Computed values

Crystal & Space group & Method & Remark & Result \\
\hline
orthorhombic Sr₂Pd₃Au₄ & Fmmm, #69 & DFT-r2SCAN & elastically unstable & mass per unit volume 11.7 g/cc \\
triclinic C₂₂H₂₆N₄O₄ & P1̄, #2 & r²SCAN+rVV10 & - & electron mass 14° off the [101̄] direction 6.7 m_e; effective electron mass at 13° to the b* axis 11 m_e; electron mass 13° off the [101] direction 12 m_e \\
MgPtTeO6 & P-31c & DFT-r2SCAN & - & modulus of rigidity (G) 74.4 GPa; E-modulus 188 GPa; Poisson's ratio ν 0.27; mass per unit volume 7.21 g/cc; bulk modulus (K) 122 GPa; universal anisotropy index (5G_V/GR + KV/KR − 6) 0.79 \\
francisite-type BiCu₃O₂(SeO₃)₂I & - & r²SCAN+rVV10 & - & in-plane electron mass 1.2 m_e; density of states effective mass for electrons 1.0 m_e; Nc at 300 K 2.5e+19 cm⁻³; energy offset of the next same-spin conduction band 0.09 eV; absolute energy difference between the majority- and minority-spin conduction band edges 2.15 eV; effective mass of holes 1.5 m_e \\
rhombohedral Na₂AgAcCl₆ & R3, #146 & r²SCAN+rVV10 & - & minimum silver–chlorine bond distance d_min 2.69 angstrom; minimum sodium–chlorine bond distance d_min 2.70 angstrom; minimum actinium–chlorine bond distance d_min 2.86 angstrom \\
tetragonal TaB₂ & I4₁/amd, #141 & DFT-r2SCAN & - & L* value 92; a* value -2; yellowness (b*) 7; chroma C* 7 \\
FeRhPdPt & I-4m2 & DFT-r2SCAN & - & imaginary part of the interband dielectric function at 3 eV 16; imaginary part of the interband dielectric function at 5 eV 5.4 \\
monoclinic FrKSnO₃ & C2/c, #15 & r²SCAN shifted to the HSE06 gap & - & energy at which direct absorption first reaches 1 per micrometre 3.75 eV; theoretical energy difference ΔE (absorption onset minus band gap) 0.29 eV; energy at which direct absorption first reaches 10 per micrometre 4.83 eV; α_dir(589 nm) 0.00 per μm; photovoltaic efficiency limit of a 0.5 μm film from direct optical transitions 0.6 % \\
LiSnRuO4 & Imma & DFT-r2SCAN & - & principal component of the electric field gradient at the ruthenium site -13.5 ×10²¹ V/m²; asymmetry parameter of the electric field gradient at Ru 0.97; size of the Ru NMR quadrupolar coupling CQ 150 MHz; Ru NQR frequency ν_NQR (highest line) 40.0 MHz \\
trigonal LiNpSnCl₆ & P3̄1c, #163 & r²SCAN+rVV10 & - & density of states effective mass for electrons 13 m_e; Nc at 300 K 1.2e+21 cm⁻³; energy offset of the next same-spin conduction band 0.00 eV; absolute energy difference between the majority- and minority-spin conduction band edges 0.60 eV; effective mass of holes 24 m_e; density of states effective mass of holes 9.9 m_e \\
monoclinic EuSnS₂ & P2₁/c, #14 & r²SCAN+rVV10 & - & minimum tin–sulfur bond distance d_min 2.59 angstrom; minimum europium–sulfur bond distance d_min 2.94 angstrom \\
Cu2Fe3P6TeO24 & P1 & r²SCAN+U & - & abs(m_spin) on Cu (SOC) 0.38 μ_B; abs(m_spin) on Fe (SOC) 4.02 μ_B; net spin magnetisation including spin-orbit coupling 4.00 μB per formula unit \\